DFT results

Q: What does PET-MAD-S 1.6 (machine-learned potential) give for tetragonal Au₄GaSnSb₂ (space group No. 139)?
A: The cell volume per atom is 22.4 Å³ per atom.

Q: What does MACE-MPA-0 (machine-learned potential) give for monoclinic Cs₂K₂Na₄Te₃Se (space group No. 6)?
A: The cell volume per atom is 37.0 Å³ per atom.

Task: estimate the r2SCAN result for monoclinic ZrAg₄ (space group No. 12).
Answer: cell volume per atom 18.1 Å³ per atom

Task: estimate the EAM (force field) result for orthorhombic Ni₆Co₃Cu₂Al (space group No. 71).
Answer: cell volume per atom 11.4 Å³ per atom

Task: estimate the PBEsol+D3 result for AlIn2B3P3Sb3 (space group P31m).
Answer: cell volume per atom 20.7 Å³ per atom

Q: What does r2SCAN+SOC give for hR24-tungsten triboride?
A: The cell volume per atom is 9.1 Å³ per atom.

Q: What does MACE-MPA-0 (machine-learned potential) give for cubic VOs (space group No. 221)?
A: The cell volume per atom is 13.6 Å³ per atom.

Task: estimate the AM05 result for trigonal HfNb₂Ir₉ (space group No. 164).
Answer: cell volume per atom 14.7 Å³ per atom

Q: What does SG4 give for chalcopyrite BeCN2 (space group I-42d)?
A: The cell volume per atom is 6.0 Å³ per atom.

Task: estimate the vdW-DF3-opt1 result for tetragonal AgAuLiPO₄ (space group No. 82).
Answer: cell volume per atom 12.2 Å³ per atom

Q: What does SevenNet-l3i5+D3(BJ) (machine-learned potential) give for HfTiSe4 (space group Pc)?
A: The cell volume per atom is 21.0 Å³ per atom.

Q: What does PBEsol give for InAl3P3As (space group Pm)?
A: The cell volume per atom is 22.2 Å³ per atom.

Task: estimate the r2SCAN result for rhombohedral NiCu₂Al (space group No. 160).
Answer: cell volume per atom 11.9 Å³ per atom

Q: What does PET-OMat-S (machine-learned potential) give for tetragonal Hf₃Mn₂Ir (space group No. 123)?
A: The cell volume per atom is 16.3 Å³ per atom.

Task: estimate the PBEsol result for monoclinic Ag₂HgSiSe₂Te₂ (space group No. 5).
Answer: cell volume per atom 27.9 Å³ per atom

Q: What does r2SCAN+D3(BJ)-ATM give for orthorhombic ScAsSe (space group No. 62)?
A: The cell volume per atom is 19.5 Å³ per atom.